Calculated properties

With DFT-PBEsol, we obtain for the (110) surface plane of cobalt gallium germanide Co₄Ga₃Ge (P4/mmm) (4.0 Å thick film) a DOS within ~0.2 eV of E_F of 1.377 states/eV per atom, a spin polarization near the Fermi level of -42.95 % and a maximum local spin moment of 0.877 Bohr magnetons.
Calculations on a neutral radium vacancy (V_{Ra}) in Ra₂CaSeO₆ (Fm3̄m) (40-atom supercell, referenced to the pure elements) with DFT-r2SCAN yield a formation energy E_f of 9.19 eV.
Calculations on the (11-20) surface of Ti4SiC2S (P-6m2) (7.7 Å film) with HSEsol yield a DOS within ~0.2 eV of E_F of 0.366 states/eV per atom.
Calculations on a neutral silver-on-scandium antisite defect (Ag_{Sc}) in intermetallic ScHfAg₄ (P4/mmm) (24-atom supercell) with DFT-HSE06 yield a DOS within ~0.4 eV of E_F of 0.385 states/eV per atom.
With DFT-HSE06, we obtain for intermetallic Ni₂AgIn₂ (P3̄m1) (remark: doubtful: it includes the strain energy of another functional's geometry) a formation energy per atom of -0.06 eV per atom.
With DFT-PBEsol, we obtain for intermetallic VZnGa₂ (100) (I4̄m2) (7.3 Å thick film) an average nearest-neighbour interatomic distance of 2.539 angstrom, a film thickness (nucleus to nucleus) of 5.945 angstrom and a shortest nearest-neighbor distance of 2.517 angstrom.
With DFT-r2SCAN, we obtain for Pb₄S₂SeTe (100) (C2/m) (7.0 Å thick film) an average nearest-neighbour interatomic distance of 2.769 angstrom, a film thickness (nucleus to nucleus) of 6.421 angstrom and a shortest nearest-neighbor distance of 2.535 angstrom.
Calculations on the (101̄0) surface plane of strontium calcium oxide Sr₂CaO₃ (P3̄m1) (9.2 Å thick film) with DFT-HSE06 yield a calculated bandgap energy of 1.97 eV.
Calculations on the strontium palladium nickel arsenide Sr₂PdNiAs₄ (Amm2) with DFT-PBEsol yield an incompressibility of 81 GPa.
With DFT-r2SCAN, we obtain for WSb₂S (010) (C2/m) (7.9 Å thick film) a surface energy γ of 0.92 J m⁻².
With DFT (LDA), we obtain for Mg substituting for Bi (site 1 of 2) in GeBi4Te7 (P-3m1) (1 in 12) (remark: doubtful: it includes the strain energy of another functional's geometry) a ΔE_sub of -0.65 eV.
Calculations on a neutral sulfur-on-mercury antisite defect (S_{Hg}) (site 2 of 2) in Hg₂SiS₄ (I4̄) (35-atom supercell, referenced to the pure elements) with optB88-vdW (remark: doubtful: it includes the strain energy of another functional's geometry) yield a formation energy E_f of 1.65 eV.
With DFT-HSE06, we obtain for a neutral O vacancy in SrZrTeO6 (P312) (27-atom cell, from the pure elements) (remark: doubtful: it includes the strain energy of another functional's geometry) a formation energy E_f of 3.19 eV.
With DFT-PBEsol, we obtain for a neutral carbon vacancy (V_{C}) in Ta₄CN (C2/m) (36-atom supercell) a DOS within ~0.4 eV of E_F of 0.433 states/eV per atom.
With DFT-r2SCAN, we obtain for the (100) surface plane of rubidium lithium bromide RbLiBr₂ (Immm) (10.7 Å thick film) an electron affinity χ of 1.47 eV.
With DFT-PBEsol, we obtain for Hg substituting for Au (site 1 of 4) in Mg2Au9Zn (P4/mmm) (1 in 18) (remark: doubtful) a DOS within ~0.4 eV of E_F of 0.294 states/eV per atom.
Calculations on a neutral lanthanum vacancy (V_{La}) in LaBiO₂Te (I4mm) (25-atom supercell) with r2SCAN+rVV10 (remark: doubtful: the cell, or its vacuum, may be too small for this result) yield a maximum local spin moment of 0.336 Bohr magnetons.
Calculations on Hg₄ZnSe₄Te (Imm2) with DFT-r2SCAN yield a formation energy per atom of -0.31 eV per atom.
With DFT-r2SCAN, we obtain for Y2TiIrSi2 (P-4m2) a magnetic moment of 0.24 μB/atom.
With DFT-r2SCAN, we obtain for PtCuAl (P-3m1) a formation energy per atom of -0.68 eV per atom.
Calculations on intermetallic Ti₂WNi (Fm3̄m) with HISS yield a DOS within ~0.4 eV of E_F of 0.364 states/eV per atom.
With vdW-DF-C09, we obtain for the calcium lanthanum cobalt phosphide CaLaCo₄P₄ (P4/mmm) (remark: doubtful: it includes the strain energy of another functional's geometry) a formation energy per atom of -0.98 eV per atom.
With r2SCAN-L, we obtain for the zirconium titanium sulfide Zr₂TiS₆ (C2/m) (remark: doubtful) a conduction-band effective mass of 0.82 m_0.
Calculations on a neutral germanium-on-silicon antisite defect (Ge_{Si}) (next to 4 Sn) in Sn₂Ge₅Si₅ (P4̄m2) (48-atom supercell, referenced to the pure elements) with DFT (LDA) yield a formation energy E_f of -0.12 eV.
Calculations on the vanadium cobalt germanide VCo₆Ge₆ (P6/mmm) with DFT (LDA) yield a magnetic moment of 0.04 μB/atom.
Calculations on a neutral strontium vacancy (V_{Sr}) (site 1 of 2) in strontium hafnium cobalt oxide Sr₄HfCoO₈ (Cmmm) (28-atom supercell) with r2SCAN+rVV10 yield a total magnetic moment per cell of 4 Bohr magnetons and a maximum local spin moment of 1.374 Bohr magnetons.
With DFT-PBEsol, we obtain for substitutional lithium on the calcium site (Li_{Ca}) (site 2 of 2) in Ca₃As₂P (P6̄2m) (1 out of 18) a DOS within ~0.4 eV of E_F of 0.186 states/eV per atom.
Calculations on substitutional antimony on the sulfur site (Sb_{S}) (site 1 of 8) in hafnium zirconium tin sulfide HfZr₂SnS₈ (P3m1) (1 out of 24) with r2SCAN+D3(BJ) yield a ΔE_sub of 2.46 eV.
With DFT-HSE06, we obtain for the (110) surface plane of radium strontium cadmium antimonide RaSrCdSb₂ (Cmc2₁) (9.4 Å thick film) an average nearest-neighbour interatomic distance of 3.049 angstrom, a film thickness (nucleus to nucleus) of 8.723 angstrom and a shortest nearest-neighbor distance of 2.801 angstrom.
Calculations on intermetallic Mn₂RuSn (110) (F4̄3m) (6.4 Å thick film) with DFT-r2SCAN yield a DOS within ~0.2 eV of E_F of 0.698 states/eV per atom, a spin polarization near the Fermi level of 16.80 % and a maximum local spin moment of 3.909 Bohr magnetons.
With DFT-PBEsol, we obtain for the (100) surface of TaCo4Ga3 (I4/mmm) (4.1 Å film) a surface energy γ of 1.96 J m⁻².
Calculations on the niobium vanadium boride Nb₃VB₄ (Pc) with DFT-HSE06 yield a DOS within ~0.4 eV of E_F of 0.238 states/eV per atom and a ΔE_mix vs. I41/amd VB and I41/amd NbB of 51.83 meV per atom.